Computed values

Sr2PdAg3Ga4 (space group P-4m2)
functional: MS0
mean density of states in a window of roughly ±0.4 eV centred on EF: 0.475 states/eV per atom